Calculated properties

## RhSiTe [P2_1/c], (001) surface, terminated by Te over Si, from the bulk band edges
r2SCAN results
ionization potential (IP): 5.1 eV

## Sr3B2S6 [C2/c], (001) surface, ending in S over Sr, from the bulk band edges
HSE06 results
ionization potential (IP): 5.3 eV

## monoclinic silver orthovanadate, (31-2) surface, terminated by O over 2 O, from the bulk band edges
r2SCAN results
ionization potential (IP): 5.5 eV

## CsUVO6 [P2_1/c], (001) surface, terminated by O over O and U, from the bulk band edges
r2SCAN results
ionization potential (IP): 6.3 eV

## ZnInGaSe4 [I-4], (100) surface, terminated by 2 Se over ZnInGa, from the bulk band edges
r2SCAN+rVV10 results
ionization potential (IP): 6.6 eV

## Ba3GdInS6 [R-3c], (10-11) surface, terminated by a half-occupied layer of In over S, from the bulk band edges
r2SCAN+rVV10 results
ionization potential (IP): 5.9 eV

## Bi5Nb3O15 [Pnc2], (010) surface, terminated by O over a half-occupied layer of O and O, from the bulk band edges
r2SCAN+rVV10 results
ionization potential (IP): 7.0 eV

## MgCd2S3 [Cmc2_1], (110) surface, terminated by MgCdS2 over Cd2S2, from the bulk band edges
r2SCAN results
ionization potential (IP): 6.5 eV

## Ba4Hf3TiO12 [Amm2], (100) surface, terminated by HfO2 over BaO, HfO2, BaO and HfO2, from the bulk band edges
r2SCAN results
ionization potential (IP): 5.9 eV

## Ag2CdSnSe3S [Cm], (111) surface, terminated by Se over Sn, from the bulk band edges
r2SCAN+rVV10 results
ionization potential (IP): 5.5 eV

## PrMoO4Br [P-1], (100) surface, ending in O over O and Br, from the bulk band edges
HSE06 results
remark: 4f levels left out
ionization potential (IP): 7.9 eV

## Cu2InAlTe4 [I-4], (110) surface, terminated by CuInTe2 over Te, from the bulk band edges
r2SCAN+rVV10 results
ionization potential (IP): 4.9 eV